Calculated properties

a-SiO2 with an OH site density of 4.1 sites/nm², reaction SiMe3(NHSiMe3) → hmds* + H* (by N-H scission, opening one of the surface's Si-O bonds; SiMe3(NHSiMe3) = hexamethyldisilazane), 1.45 nm² supercell | HSE06-D3(BJ)//r2SCAN+rVV10 (remark: not checked against measurements; one patch of a glass that a learned potential made; the slab has a lower form) | final-state energy with products adsorbed, relative to reactants at infinite separation: -0.69 eV
bare Mo(110), reaction Ru(EtCp)2 → Ru(EtCp)* + EtCp* (Ru(EtCp)2 = bis(ethylcyclopentadienyl)ruthenium), 1.12 nm² cell | RPBE//r2SCAN+rVV10 (remark: not checked against measurements) | annealed-surface reaction energy, separated reactants to adsorbed products: -1.56 eV
reaction Ru(C2H5)Cp(CO)2* + H* → RuCp(CO)2* + C2H6* on Ru(10-15) | RPBE//rev-vdW-DF2 (remark: this method puts whole depositions too far uphill) | energy of reaction with all species adsorbed separately: -1.81 eV
m-ZrO2(-111) (clean), reaction Hf(NMe2)3* → Hf(NMe2)2* + NMe2* (further dissociation; following Hf(NMe2)4 → Hf(NMe2)3* + NMe2*; the grafted Hf is bonded to three O of the surface), 1.33 nm² surface cell | ωB97M-V//r2SCAN+rVV10 (remark: not checked against measurements) | reaction energy ΔE: 1.36 eV
the reaction Ti(C6H6)(NH2)* → Ti(C6H6)* + NH2* on N/Ti-terminated TiN(100) | rev-vdW-DF2 (remark: this method puts whole depositions too far uphill) | energy of reaction with all species adsorbed separately: 1.41 eV
reaction W(C6H6)* → W(cyclo[CCHCHCHCHCH])* + H* on Si-terminated tetragonal WSi2(112) | rev-vdW-DF2 (remark: this method puts whole depositions too far uphill) | energy of reaction with all species adsorbed separately: -0.28 eV
NiSi(111), Ni/Si-terminated: cyclo[C(CH2CH3)(SiI2)CHCHCHCH]* → cyclo[C(CH2CH3)(SiI)CHCHCHCH]* + I* | rev-vdW-DF2 (remark: not checked against measurements) | energy of reaction with all species adsorbed separately: -0.47 eV
otherwise hydrogen-covered silicon (001)-(2×1) surface, reaction GaCl3(g) → GaCl2* + Cl* (dissociative adsorption) at the two atoms of one dimer (bare Ge and bare Ge), 2.36 nm² surface cell | rev-vdW-DF2//r2SCAN+rVV10 (remark: not checked against measurements) | energy change from the separated reactants to the product, at the best site located: -1.95 eV
dissociation of adsorbed CHNH2 into adsorbed CHNH and an adsorbed H atom on Si-terminated MnP-type RhSi(011) (axes b < a < c) | r2SCAN+rVV10//rev-vdW-DF2 (remark: not checked against measurements) | energy of reaction with all species adsorbed separately: -0.21 eV
reaction Ir(EtCp)(CO)2* + O* → Ir(CO)2* + cyclo[C(CH2CH3)(O)CHCHCHCH]* on Ir(111) | rev-vdW-DF2 (remark: this method puts whole depositions too far uphill) | energy of reaction with all species adsorbed separately: 0.21 eV
splitting of surface-bound TiCl3 into surface-bound TiCl2 and one chlorine adatom on the silicon/titanium-terminated (131) face of C54 TiSi2 (a-axis shortest, c-axis longest) | optB88-vdW//rev-vdW-DF2 (remark: this method puts whole depositions too far uphill) | energy of reaction with all species adsorbed separately: -0.17 eV
clean Si(001)-2×1, reaction GeH4(g) → GeH3* + H* (dissociative adsorption; GeH3 goes to the Si atom and H to the As atom) at the two atoms of one dimer (bare Si and bare As), 2.36 nm² cell | rev-vdW-DF2//r2SCAN+rVV10 (remark: not checked against measurements; other bonds change too; the product isn't quite the equation's) | energy of reaction, from isolated reactants to product: 0.08 eV
reaction Al(C2H5)Cl* → AlCl* + C2H5* on Al-terminated γ-TiAl(110) | RPBE//rev-vdW-DF2 (remark: this method puts whole depositions too far uphill) | energy of reaction with all species adsorbed separately: 0.28 eV
the reaction CH3NCH* → CH3N* + CH* on Co(0001) | rev-vdW-DF2 (remark: not checked against measurements) | energy of reaction with all species adsorbed separately: -0.42 eV
the reaction CH2NH2* → CHNH2* + H* on Al/Co-terminated CoAl(110) | optB88-vdW//rev-vdW-DF2 (remark: not checked against measurements) | energy of reaction with all species adsorbed separately: -0.25 eV
H-covered GaN(0001), with one Al atom in the nearest like top site that isn't bonded to the site, reaction H* + H* → H2(g) (recombinative desorption) at two neighbouring top atoms (Ga-H and Ga-H), H-covered to 0.75 monolayer, 1.05 nm² periodic surface cell | HSE06-D3(BJ)//r2SCAN+rVV10 (remark: not checked against measurements) | ΔE to the non-interacting products (reaction energy): 2.55 eV | pre-desorption reaction energy (to adsorbed products): 2.30 eV | energy needed to release the adsorbed product into the gas phase: 0.25 eV
elementary step MoN(CO)* → MoN* + CO* on the Mo/N termination of β-Mo2N(001) | rev-vdW-DF2 (remark: this method puts whole depositions too far uphill) | energy of reaction with all species adsorbed separately: -0.01 eV
the reaction CH2CH* → C2H2* + H* on Si-terminated CoSi2(111) | r2SCAN+rVV10//rev-vdW-DF2 (remark: not checked against measurements) | energy of reaction with all species adsorbed separately: -0.16 eV
pristine W(110), reaction [S]* + Si2Cl6 → Cl* + [S]Si(SiCl3)Cl2* at a full inhibitor layer of butanethiol (bound by BuSH → C4H9* + S* + ½ H2; 2.7 per nm²), 1.48 nm² supercell | optB88-vdW//r2SCAN+rVV10 (remark: not checked against measurements) | final-state energy with products adsorbed, relative to reactants at infinite separation: -0.38 eV
adsorbate-free Ge(001)-(2×1), reaction C (second layer) + Ge (top layer) → C (top layer) + Ge (second layer) (direct exchange between the top two layers; the two bonded atoms swap places directly, with no adatom or vacancy to help), 2.56 nm² surface cell | HSE06-D3(BJ)//r2SCAN+rVV10 (remark: not checked against measurements) | reaction energy ΔE: -0.16 eV
reaction SiN(CH3)2* → N(CH3)2* + Si* on Si-terminated PtSi(011) (axes b < a < c) | r2SCAN+rVV10//rev-vdW-DF2 (remark: not checked against measurements) | energy of reaction with all species adsorbed separately: -0.21 eV
AlN(10-10) with adsorbed OH (one per top Al) and H (one per top N), reaction O-H* + HfCl4 → O-HfCl3* + HCl (first ligand exchange), 0.93 nm² surface cell | RPBE//r2SCAN+rVV10 (remark: not checked against measurements; other bonds change too) | ΔE_rxn from the separated reactants to the separated products: -0.13 eV
formation of SiHN(C(CH3)(NCH(CH3)2))(CH(CH3)2)* and H* from SiH2N(C(CH3)(NCH(CH3)2))(CH(CH3)2)* on the NiSi2(111) surface terminated by Si atoms | optB88-vdW//rev-vdW-DF2 (remark: not checked against measurements) | energy of reaction with all species adsorbed separately: 0.08 eV
elementary step Al(N(CH3)2)3* + TaI5* → Al(N(CH3)2)3I* + TaI4* over Al3Ta(110) with Al termination | RPBE//rev-vdW-DF2 (remark: this method puts whole depositions too far uphill) | energy of reaction with all species adsorbed separately: -0.51 eV
IrF* dissociation to Ir* + F* at the Al/Ir-terminated IrAl(110) surface | r2SCAN+rVV10//rev-vdW-DF2 (remark: this method puts whole depositions too far uphill) | energy of reaction with all species adsorbed separately: 0.35 eV
amorphous Si3N4 surface with 4.3 NH2 nm⁻² and 4.3 NH nm⁻², reaction C6H4N3* + H2O → benzotriazole + OH* at a full inhibitor layer of benzotriazole (bound by benzotriazole + NH2* → C6H4N3* + NH3; 3.4 per nm²), 1.16 nm² supercell | HSE06-D3(BJ)//r2SCAN+rVV10 (remark: r2SCAN+rVV10 missed its lab check on layers' densities and losses; its edge-sharing tetrahedra may be unusually reactive; one patch of a glass that a learned potential made; the slab has a lower form) | final-state energy with products adsorbed, relative to reactants at infinite separation: -0.65 eV | ΔE_rxn (separated reactants → separated products): -0.17 eV | energy cost of desorbing the volatile by-product: 0.49 eV
otherwise clean GaAs(001)-β2(2×4), reaction H* + H* → H2(g) (recombinative desorption) at a threefold atom at the trench's edge and the dimer atom that it bears (Ga-H and As-H), 2.55 nm² cell | r2SCAN+rVV10 (remark: not checked against measurements) | ΔE to the non-interacting products (reaction energy): 0.30 eV | pre-desorption reaction energy (to adsorbed products): 0.23 eV | energy needed to release the adsorbed product into the gas phase: 0.07 eV
non-crystalline SiBCN with 8 atom % H (represented by Si28B24N54C8H10), reaction Si-C + NH3 → Si-NH2 + H-C of one molecule with one Si-C bond, 3-bond average, typical sites | r2SCAN+rVV10 (remark: this method missed its lab check on reaction energies; the glass is a bond-switching model; this glass's gap and easiest reactions may be those of defects; many such bonds gave no path; at some sites the attacked bond doesn't fully break) | energy of reaction from the separated gas molecule and glass, negative when energetically favored: 3.11 eV
the reaction CH3N(CH3)CH2CHN(CH3)CH3* + O* → CH3N(CH3)CH2CN(CH3)CH3* + OH* on Ni(111) | RPBE//rev-vdW-DF2 (remark: not checked against measurements) | energy of reaction with all species adsorbed separately: 0.02 eV
dissociation step *CCHCHCHCCC → *CCHCHCHC + *C2 on the (110) facet of NiAl terminated by both Al and Ni | rev-vdW-DF2 (remark: not checked against measurements) | energy of reaction with all species adsorbed separately: -0.13 eV
the reaction CCHCHCCHC* → CCHCHC* + CHC* on Rh(111) precovered with 6.0 O per nm², 1.01 nm² cell | rev-vdW-DF2 (remark: not checked against measurements) | energy of reaction with all species adsorbed separately: 0.80 eV
the reaction SiBr2* → SiBr* + Br* on Si-terminated TiSi(210) (axes b < c < a) | RPBE//rev-vdW-DF2 (remark: not checked against measurements) | energy of reaction with all species adsorbed separately: -0.04 eV